Calculated properties

compound; system; method; remark; smallest bond length between Mo of the adsorbate and Si of the surface [Å]; shortest adsorbate-surface Mo-Mo bond length [Å]; smallest bond length between F of the adsorbate and Mo of the surface [Å]; smallest bond length between F of the adsorbate and Si of the surface [Å]; longest intra-adsorbate Mo-F bond length [Å]
MoF₅ on Si-terminated Mo₃Si(110) with 5.9 preadsorbed CH₃ per nm²; 1.35 nm² cell; rev-vdW-DF2; the layer rearranges into a higher form than its reference, and a lower one may exist; 2.37; 2.70; 2.12; 1.78; 2.16